Computed values

## rhombohedral CsLiS in #166
mBEEF results
remark: doubtful
hole eff. mass (directional harmonic avg.): 2.716 m_0

## GaAlBP3 in P3m1
MS1 results
hole eff. mass (directional harmonic avg.): 0.296 m_0

## monoclinic Ba2Ga4S3SeTe4 in #6
DFT (PBEsol) results
hole eff. mass (directional harmonic avg.): 0.591 m_0
G_H: 15.87 GPa
polycrystalline Young's modulus (Hill): 40.14 GPa
frequency of the highest optical mode at Γ in the computed cell: 342.4 cm^-1
ΔE_mix vs. Cccm BaGa2Se2Te2 and Cccm BaGa2S2Te2: -0.227 meV/atom
Poisson's ratio ν_H in the Hill approximation: 0.265

## tetragonal AgCa2InTe4 in #121
DFT (r2SCAN) results
remark: doubtful
hole eff. mass (directional harmonic avg.): 1.895 m_0

## orthorhombic C6Si5Sn in #25
WC results
hole eff. mass (directional harmonic avg.): 0.595 m_0

## K2NaIBr2 in Immm
DFT (PBEsol) results
hole eff. mass (directional harmonic avg.): 1.141 m_0
G_H: 8.13 GPa
polycrystalline Young's modulus (Hill): 20.74 GPa
frequency of the highest optical mode at Γ in the computed cell: 132.4 cm^-1
ΔE_mix vs. Immm K2NaI3 and Immm K2NaBr3: 6.366 meV/atom
Poisson's ratio ν_H in the Hill approximation: 0.276

## BaZn2P2 in P-3m1
PBEsol+SOC results
hole eff. mass (directional harmonic avg.): 0.218 m_0

## monoclinic Al3As2SbSe3Zn3 in #8
DFT (PBEsol) results
hole eff. mass (directional harmonic avg.): 0.232 m_0
G_H: 31.97 GPa
polycrystalline Young's modulus (Hill): 82.10 GPa
frequency of the highest optical mode at Γ in the computed cell: 363.4 cm^-1
ΔE_mix vs. R3m ZnAlAsSe and R3m ZnAlSbSe: 1.197 meV/atom
Poisson's ratio ν_H in the Hill approximation: 0.284